DFT results

GGA-PBE predicts that monoclinic ordered NiSi0.25Ge0.75 (Pm) (+3% biaxial strain in the (010) plane, other dimensions held) has a mean distance to the nearest neighbour of 2.375 Å, a shortest distance from Si to its first shell of neighbours of 2.309 Å and a longest distance from Si to its first shell of neighbours of 2.504 Å.
GGA-PBEsol gives cubic NaBaZrBiO6 (F-43m) (+1% biaxial strain in the (001) plane, other dimensions held) a mean distance to the nearest neighbour of 2.254 Å, a shortest distance from O to its first shell of neighbours of 2.066 Å and a longest distance from O to its first shell of neighbours of 2.110 Å.
GGA-PBE gives Pb3SiGe4 (P-43m) (on the lattice of Sn3SiGe4) a mean distance to the nearest neighbour of 2.529 Å and a mean distance from the Pb site to its 4 nearest neighbours of 2.692 Å.
GGA-PBEsol predicts that orthorhombic TiV2NbO8 (Immm) (+0.75% shear strain between [100] and [001]) has a mean distance to the nearest neighbour of 1.944 Å, a shortest distance from Ti to its first shell of neighbours of 1.953 Å and a longest distance from Ti to its first shell of neighbours of 1.968 Å.